1. LiH₂N (Pccn, No. 56): MACE-MPA-0+D3(BJ) (machine-learned potential) energy relative to the I4̄ phase 20.67 meV/atom